Calculated properties

At the r²SCAN level, Hf5MoSi4 (space group P4/m) shows a C11 of 335 GPa, a C12 of 81.6 GPa, a C13 of 106 GPa, a C33 of 241 GPa, a C44 of 136 GPa and a C66 of 106 GPa.
At the r²SCAN level, Gd3ReO8 (space group P21/c) shows an effective hole mass parallel to a of 7.0 m_0, a mh* along b of 11 m_0 and a hole effective mass mh* normal to the (001) plane of 32 m_0.
According to r²SCAN+U, Zn3MnO4 (space group I-42m) has a Vzz(Mn) of 0.086 ×10²¹ V/m², a Mn quadrupolar asymmetry parameter ηQ of 0.03, an unsigned quadrupole coupling constant (QCC) of Mn of 0.689 MHz, a highest NQR transition frequency for Mn of 0.207 MHz, a Vzz(O) of -2.36 ×10²¹ V/m² and an O quadrupolar asymmetry parameter ηQ of 0.16.
According to r²SCAN+rVV10, C12H18Br2N2O2 (space group P-1) has a calculated minimum vertical gap between the valence and conduction bands of 1.96 eV.
At the r²SCAN level, AuBe5-type LuCu5 shows an average Bader volume per Lu atom of 13.6 Å³ and an average Bader volume per Cu atom of 13.7 Å³.
At the r²SCAN level, LaGdHf2O7 (space group Imma) shows an average volume per atom of 14 A^3/atom.
According to r²SCAN+rVV10, IrS4 (space group P21/c) has a smallest sulfur–sulfur separation d_min of 2.04 Å and a distance between the nearest iridium and sulfur atoms of 2.33 Å.
At the r²SCAN level, La3Pt2Sn4 (space group C2/m) shows a C46 of 6.8 GPa.
According to r²SCAN+rVV10, K2LaPuSe4 (space group P2/m) has an average K Bader charge of 0.80 e, an average La Bader charge of 1.85 e, an average Pu Bader charge of 1.75 e and an average Se Bader charge of -1.30 e.
At the r²SCAN+rVV10 level, InAl2As3 (space group Cc) shows a calculated direct band gap deformation potential ∂Eg,dir/∂ln V of -7.22 eV and an incompressibility K of 71.4 GPa.
According to r²SCAN, Hf2Fe3Ru (space group P63/mmc) has an imaginary dielectric function ε2 (interband only) at 3 eV of 18 and an imaginary dielectric function ε2 (interband only) at 5 eV of 8.4.
According to r²SCAN+rVV10, C7H14AgF3O3S4Si (space group P21) has a conduction-band effective mass along b of 3.3 m_0, an electron eff. mass (2° off the (100) normal) of 9.2 m_0 and an electron mass 2° off the c-axis of 18 m_0.